Computed values

V3B2 (P4/mbm) (averaged over orientations, single crystal with fully diffuse surfaces) was studied in r2SCAN + a Boltzmann size-effect model (remark: not checked against measurements; its bulk resistivity comes from a calculation that missed its lab check), where its thin-film resistivity at 295 K (5 nm thick) equals 24.2 μΩ cm, its thin-film resistivity at 295 K (10 nm thick) equals 17.5 μΩ cm, its thin-film resistivity at 295 K (20 nm thick) equals 13.8 μΩ cm and its thin-film resistivity at 295 K (50 nm thick) equals 11.5 μΩ cm.
Within r²SCAN, a Ga atom (neighbours O at 1.84, 1.84 and 1.88 Å; H at 1.59 Å; nearest metal Ga at 3.00 Å; 1.59 Å from the defect) at an O vacancy holding two H (charge 0; as two H on metals; the missing O was bonded to 2 In, 1 Ga and 1 Zn; nearest metals Zn at 1.9 Å, Ga at 2.1 Å, In at 2.5 Å, In at 3.1 Å and In at 3.6 Å) in amorphous 3:2:1 indium-gallium-zinc oxide (remark: not checked against measurements; a learned potential made the glass; with the core hole its sign may differ) is found to have an initial-state Ga 1s binding-energy shift (relative to its element's mean in the defect-free film) of 0.05 eV and an initial-state Ga 1s binding-energy shift (relative to the same atom without the defect) of 0.13 eV.
the gas-phase reaction SiCl3(OiPr) → SiHCl3 + Me2CO was studied in r2SCAN-D4//PBE0-D3(BJ) (remark: not checked against measurements), where its activation enthalpy at 298 K (one step) equals 271.3 kJ/mol.
Within HSE06 (relaxed in HSE06), a single N2 molecule in an interstitial position in amorphous 2:1 In-Zn oxide (at a site beside a void where it rests at charge 0 as an N2 molecule, with N bonded to no metal, and N bonded to no metal, Fermi level at the conduction band minimum, against N2 gas) (remark: a learned potential made the glass; not checked against measurements; without dispersion; one site in one model; the glass itself moved as HSE06 relaxed it) is found to have a formation energy (charge 0) of 1.51 eV.
Within r²SCAN, nitrogen on the carbon site complexed with phosphorus on the carbon site (N_C–P_C) in 4H-carborundum (P63mc) (4H polytype, charge 0, Cs symmetry, local vibrational mode: the only one, in a phonon gap) (remark: its lab check passed, but had no case like this) is found to have an isotope shift of the harmonic wavenumber (¹⁵N in place of ¹⁴N at the defect's N) of -12.2 cm-1.
H atom loss from gaseous InHF to form InF was studied in r2SCAN-D4//ωB97X-D3(BJ) (remark: not checked against measurements), where its bond dissociation energy at 0 K equals 0.85 eV.
N on O's site in amorphous InGaZnO4 (cooled at 270 K/ps) (at an O site originally bonded to Ga at 1.83 Å, Ga at 1.99 Å, In at 2.21 Å, In at 2.45 Å, Fermi level at the conduction band minimum, against ½N2 and ½O2) was studied in HISS (remark: a learned potential made the glass; not checked against measurements, and a related check on crystals missed; a single hole may be bound too weakly; one site in one model; may include the glass's own relaxation), where its formation energy (charge 0) equals 4.90 eV.
Within r2SCAN+rVV10 on rev-vdW-DF2 geometries, an ordered monolayer of the phosphonic acid C6H7O3P (R-PO(OH)2 → RPO3* + H2, R = phenyl) on bare Mo(110) (4.77 molecules per nm², 2 per cell) (remark: this kind of calculation missed its lab check; such changes were mostly too negative) is found to have a change in work function on coating of -2.20 eV.
fcc Ir(111) with one adsorbed Ir atom per cell (102 Å² surface cell) was studied in PBEsol + Boltzmann transport (remark: the same calculation in r2SCAN missed its lab check), where its diffuseness 1 - p of electron scattering (share of drift momentum lost, 0 if specular) equals 0.739, its added resistivity times thickness per surface of a thick film equals 4.34 μΩ cm nm, its diffuse-scattering cross-section per defect equals 20.8 Å² and its rise in resistivity times thickness over the clean surface's, scaled to one defect per nm² equals 1.22 μΩ cm nm.
Within RPBE on rescaled r2SCAN geometries, Cl trapped at a vacancy of Ni in trinickel aluminide (Pm-3m) (Cl next to 4 Ni and 4 Al, including the vacancy's formation, Cl taken from HCl with release of H2, removed Ni referred to the pure element) (remark: not checked against measurements; run without spin, though r2SCAN would give the crystal moments) is found to have a solution energy (without zero-point energy) of 3.26 eV and a solution energy (with zero-point energy from r2SCAN) of 3.26 eV.
Within a collision-limit estimate on r2SCAN-D4//PBE0-D3(BJ), the gas-phase reaction Fe(cod)(CO)3 → Fe(CO)3 + cod (cod: 1,5-cyclooctadiene) (remark: not checked against measurements) is found to have a log10 of an upper bound on the high-pressure rate constant in s⁻¹ (200 °C) of -3.2, a log10 of an upper bound on the high-pressure rate constant in s⁻¹ (300 °C) of 1.1 and a log10 of an upper bound on the high-pressure rate constant in s⁻¹ (400 °C) of 4.1.
the product complex of the gas-phase ligand exchange CuCl + Al(N(CH3)2)3 → Cu(N(CH3)2) + Al(N(CH3)2)2Cl (singlet) was studied in ωB97X-D3(BJ), where its entropy at 298 K and 1 bar relative to the separated reactants equals -169.7 J/(mol K), its Cu-N distance (additional bond between the two reactants) equals 2.02 Å, its Cu-N Mayer bond order (additional bond between the two reactants) equals 0.53 and its total Hirshfeld charge on the first reactant's atoms equals 0.14 e.